DFT results

compound  system  theory  remark  Ti 2p3/2 binding energy (referenced to the Fermi level, calibrated to one measured line) [eV]
bare TiN(100)  surface Ti atom (bonded to 5 N, and to O and Al of the adsorbate; 0.1 Å below the adsorbate-free surface's top heavy atom) beside the adsorbed product of the step AlMe2(OiPr) → AlMe(OiPr)* + Me*, coverage 0.86 per nm²  PBEsol ΔSCF on r²SCAN+rVV10 geometries  its lab check passed, but had no case like this; the program warned about the relaxation's electronic state; its calibration, in a metal, may not carry over; the product may have lower forms  454.52